| compound | space group | functional | result | expt. |
|---|---|---|---|---|
| orthorhombic B1 Fe1 Mo2 | Cmcm, no. 63 | r2SCAN | volumetric mass density 8.65 g/cm^3; energy relative to competing phases 246 meV per atom; atomization energy per atom 5.57 eV per atom; density of states at the Fermi energy 0.62 per eV per atom | - |
| Ca5Ga2As6 | Pbam | r2SCAN | volumetric mass density 4.22 g/cm^3; energy relative to competing phases -16 meV per atom; atomization energy per atom 3.69 eV per atom | density = 4.11 g/cm³ (orthorhombic, directly measured) |
| Ta3BN | Pnma | r2SCAN+rVV10 | volumetric mass density 15.17 g/cm^3; energy relative to competing phases 34 meV per atom; atomization energy per atom 8.20 eV per atom; density of states at the Fermi energy 0.36 per eV per atom | - |
| Cs2HgTe2 | Ibam | PBE | volumetric mass density 4.49 g/cm^3; energy relative to competing phases 48 meV per atom; atomization energy per atom 2.05 eV per atom | - |
| Hf3Ta5V16 | P-43m | r2SCAN | volumetric mass density 10.15 g/cm^3; energy relative to competing phases 42 meV per atom; atomization energy per atom 5.61 eV per atom; density of states at the Fermi energy 1.61 per eV per atom | - |
| monoclinic Mn1 O4 Pb1 Sr1 | C2/m, no. 12 | r2SCAN+rVV10 | volumetric mass density 7.58 g/cm^3; energy relative to competing phases 80 meV per atom; atomization energy per atom 5.06 eV per atom | - |
| monoclinic Be1 O5 Se2 | C2, no. 5 | r2SCAN+rVV10 | volumetric mass density 3.73 g/cm^3; atomization energy per atom 4.27 eV per atom | - |
| tetragonal P | I4/mcm, no. 140 | r2SCAN+rVV10 | volumetric mass density 3.10 g/cm^3; energy relative to competing phases 421 meV per atom; atomization energy per atom 3.13 eV per atom; density of states at the Fermi energy 0.33 per eV per atom | P (molecular P4): density = 1.82 g/cm³; P (phase not stated): cohesive energy = 314.6 kJ/mol, or 3.261 eV per atom (enthalpy of atomization at 298 K) |